* Si-precovered Ru(0001) (15.7 Si per nm²) with adsorbed SiCl, 1.02 nm² cell: rev-vdW-DF2 (remark: this method missed its lab check on clean surfaces; the layer is metastable) E_f [SiH4(g)/HCl(g)/H2(g) reference] -1.73 eV, change in adsorbate binding energy from the clean surface (positive = weakened, negative = strengthened) 0.91 eV